First-principles data

- cubic Fe5Al6Si2 (I-43m, no. 217): r2SCAN meta-GGA elastic shear modulus 71 GPa, modulus of elasticity 182 GPa
- monoclinic CuPtSe2 (P21/m, no. 11): r²SCAN+rVV10 volume 19 Å^3/atom